Simulation summary

- CaPS3 (space group R-3), sheet, 4 layers: r2SCAN+D3(BJ) cleavage energy Ecl 0.3 J/m2
- Cu2Te2O5Cl2 (space group P-4): DFT (PBEsol) (remark: not the ground state) calculated largest Eg near the Fermi energy 1.184 eV, calculated highest occupied to lowest unoccupied eigenvalue gap 0.172 eV
- LuAgSn (space group P31m), Bi-for-Sn substitution (Bi_{Sn}) (next to 3 Ag and 6 Lu), 1 of 9 replaced: r2SCAN meta-GGA substitutional energy 0.5 eV
- CaMnIrGe2 (space group I-4m2), (100) surface, 8.0 Å film: HISS magnetization M 0.8 μ_B/atom
- YRhAu2 (space group P4/mmm), neutral Rh-on-Au antisite defect (Rh_{Au}), cell size N_atoms = 32: r2SCAN meta-GGA average outward displacement of the defect's nearest neighbors -0.031 Å, greatest distance moved by any host atom 0.087 Å
- Zr3TiRh4 (110) surface (space group P4/mmm), 6.6 Å thick layer: DFT (PBEsol) density of electronic states g(E) within roughly 0.2 eV on either side of the Fermi level 0.768 states/eV per atom
- La4IrO7 (space group C2/m), Ba substituting for La (8-fold site), 1 in 12: HSE12s (remark: doubtful: the k-points may have missed a band edge, or a crossing of bands) density of electronic states g(E) within roughly 0.4 eV on either side of the Fermi level 0.082 states/eV per atom
- Ti8C5 (space group R-3m), Cl substituting for C (site 2 of 3), 1 in 10: PBEsol+DMFT largest local d moment surviving at long times in the paramagnet 0.130 μB, largest equal-time local magnetic moment of any d shell 1.584 μB
- AlAsSe3 (space group C2/m), neutral Se vacancy (V_{Se}) (next to 2 Al and 1 As), relative to the pure elements, supercell of 30 atoms: DFT-LDA (remark: doubtful: it includes the strain energy of another functional's geometry) defect formation enthalpy ΔHf 1.9 eV
- Ir3Se2Te4 (space group C2/m): HSEsol density of electronic states g(E) within roughly 0.4 eV on either side of the Fermi level 0.144 states/eV per atom
- CoNi7Ge4 (space group Pm), neutral Ni vacancy (V_{Ni}) (site 5 of 7), cell size N_atoms = 24: HISS density of electronic states g(E) within roughly 0.4 eV on either side of the Fermi level 0.264 states/eV per atom
- Nb2W2S5Se3 (space group Cm), neutral S vacancy (V_{S}) (site 5 of 5), relative to the pure elements, supercell of 24 atoms: r2SCAN meta-GGA (remark: doubtful: it includes the strain energy of another functional's geometry) defect formation enthalpy ΔHf 2.5 eV